compound & case & theory & remark & work function [eV] \\
\hline
Sc2S3 & Bi substituting for S (3-fold site) in a sheet, 1 in 21 & r²SCAN & doubtful & 5.45 \\